Compound, Symmetry, Theory, Result
tetragonal Ca2RuPdN, P4/mmm, r2SCAN meta-GGA, nearest neighbours (Ru–N) 1.88 Å; nearest neighbours (Ca–N) 2.46 Å; nearest neighbours (Ca–Pd) 3.10 Å
Sr2Ti6O11N2, Cm, r2SCAN meta-GGA, nearest neighbours (Ti–O) 1.76 Å; nearest neighbours (Ti–N) 1.80 Å; nearest neighbours (Sr–O) 2.54 Å
triclinic La2CuRuO6, P-1, r2SCAN+U, nearest neighbours (Ru–O) 1.95 Å; nearest neighbours (Cu–O) 1.98 Å; nearest neighbours (La–O) 2.33 Å
Sc4SnGeN, Cmcm, r2SCAN meta-GGA, nearest neighbours (Sc–N) 2.15 Å; nearest neighbours (Sc–Ge) 2.90 Å; nearest neighbours (Sc–Sn) 2.90 Å
TaMn3, P3m1, r2SCAN meta-GGA, nearest neighbours (Mn–Mn) 2.39 Å; nearest neighbours (Ta–Mn) 2.85 Å
monoclinic Rb4As2O7, C2, r2SCAN meta-GGA, nearest neighbours (As–O) 1.67 Å; nearest neighbours (Rb–O) 2.73 Å
tetragonal Ti10NiSnSb4, I422, r2SCAN meta-GGA, nearest neighbours (Ni–Sn) 2.61 Å; nearest neighbours (Ti–Ti) 2.61 Å; nearest neighbours (Ti–Ni) 2.74 Å; nearest neighbours (Ti–Sb) 2.75 Å
monoclinic C4H9Li2MoNO9, C2/m, r2SCAN+U+rVV10, nearest neighbours (O–H) 0.97 Å; nearest neighbours (N–H) 1.02 Å; nearest neighbours (C–H) 1.09 Å; nearest neighbours (C–O) 1.24 Å; nearest neighbours (Mo–O) 1.74 Å; nearest neighbours (Li–O) 2.07 Å